Simulation summary

At the DFT-HSE06 level, orthorhombic ordered Sc₀.₂In₀.₆Ga₀.₂N (Imm2) (remark: doubtful: it includes the strain energy of another functional's geometry) shows a formation energy from the elements of -0.37 eV/atom.